bilayer InSe (parallel orientation) at sliding coordinate 0.5 (0 = AbbA BccB, 1 = AbbA CaaC), -4% equibiaxial strain, bottom-up stacking notation, uppercase anions
functional: optB86b-vdW
remark: not checked against measurements; sensitive to the choice of valence shells
stacking energy relative to AbbA BccB: 15.32 meV per unit cell
distance from the top atomic plane of the lower layer to the bottom atomic plane of the upper layer: 3.205 angstrom